{"compound": "C14H14N2O4", "space_group": "P-1", "method": "r²SCAN+rVV10", "average volume of carbon atoms by Bader partitioning [Å³]": 8.9, "average volume of hydrogen atoms by Bader partitioning [Å³]": 5.1, "average volume of oxygen atoms by Bader partitioning [Å³]": 17.2, "average volume of nitrogen atoms by Bader partitioning [Å³]": 14.1}